DFT results

## bare TiN(100), reaction [C2H5S]* + Mo(CO)6 → [C2H5S]Mo(CO)5* + CO at a full inhibitor layer of ethanethiol (bound by EtSH → C2H5S* + ½ H2; 5.0 per nm²), less one molecule per cell,, 1.78 nm² cell
optB88-vdW//r2SCAN+rVV10 results
remark: not checked against measurements
transition-state energy referenced to the reactants at infinite separation: 0.22 eV
activation barrier relative to the adsorbed state: 0.98 eV

## amorphous HfO2 with 6.7 OH per nm², reaction O-[C3H9Si]* + Y(MeCp)3 → O-Y(MeCp)2* + [C3H9Si]MeCp (Y(MeCp)3 = tris(methylcyclopentadienyl)yttrium) at a full inhibitor layer of (dimethylamino)trimethylsilane (bound by SiMe3(NMe2) + H* → SiC3H9* + C2H7N; 2.5 per nm²), 1.19 nm² cell
HSE06-D3(BJ)//r2SCAN+rVV10 results
remark: not checked against measurements; from a constrained structure, not a true saddle; one patch of a glass that a learned potential made
transition-state energy referenced to the reactants at infinite separation: 3.06 eV
activation barrier relative to the adsorbed state: 4.07 eV

## bare W(110), reaction HfI4 → HfI3* + I* at a full inhibitor layer of butanethiol (bound by BuSH → C4H9S* + ½ H2; 6.1 per nm²), less one molecule per cell,, 1.48 nm² cell
optB88-vdW//r2SCAN+rVV10 results
remark: not checked against measurements; the inhibitors move aside, over an unknown barrier; the reference layer relaxed to a lower form; the top may be a constrained point on the way into the layer
transition-state energy referenced to the reactants at infinite separation: 1.50 eV
inhibitor-induced shift in transition-state energy (inhibited minus uninhibited surface, each at its best site): 5.97 eV

## Ru(0001) with O adatoms occupying 25% of the hcp hollow sites in a (2×2) array, reaction Ru(EtCp)2 → C14H17Ru* + H* (by C-H scission, with the H going to the surface's O; Ru(EtCp)2 = bis(ethylcyclopentadienyl)ruthenium) at a full inhibitor layer of butanethiol (bound by BuSH → C4H9S* + ½ H2; 5.7 per nm²), 1.76 nm² cell
r2SCAN+rVV10 results
remark: not checked against measurements; from a constrained structure, not a true saddle; the inhibitors move aside, over an unknown barrier
transition-state energy referenced to the reactants at infinite separation: 4.35 eV
activation barrier relative to the adsorbed state: 4.90 eV
inhibitor-induced shift in transition-state energy (inhibited minus uninhibited surface, each at its best site): 5.16 eV

## bare Cu(111), reaction [C6H6N]* + SiH(NMe2)3 → NMe2* + [C6H6N]SiH(NMe2)2 (SiH(NMe2)3 = tris(dimethylamino)silane) at a full inhibitor layer of aniline (bound by aniline → C6H6N* + ½ H2; 5.4 per nm²), less one molecule per cell,, 1.48 nm² cell
optB88-vdW//r2SCAN+rVV10 results
remark: not checked against measurements; a lower path may exist; a surface atom is drawn up, over an unknown barrier; an inhibitor lifts off the surface, over an unknown barrier; from a constrained structure, not a true saddle
transition-state energy referenced to the reactants at infinite separation: 3.22 eV
activation barrier relative to the adsorbed state: 3.95 eV

## amorphous SiO2 with 4.1 OH per nm², reaction O-[C3H9Si]* + Si(NCO)4 → O-Si(NCO)3* + [C3H9Si]NCO at a full inhibitor layer of (dimethylamino)trimethylsilane (bound by SiMe3(NMe2) + H* → SiC3H9* + C2H7N; 2.8 per nm²), less one molecule per cell,, 1.45 nm² cell
ωB97M-V//r2SCAN+rVV10 results
remark: not checked against measurements; one patch of a glass that a learned potential made; the slab has a lower form
transition-state energy referenced to the reactants at infinite separation: 1.41 eV
activation barrier relative to the adsorbed state: 2.38 eV
final-state energy with products adsorbed, relative to reactants at infinite separation: -0.71 eV
ΔE$_{rxn}$ (separated reactants → separated products): -0.17 eV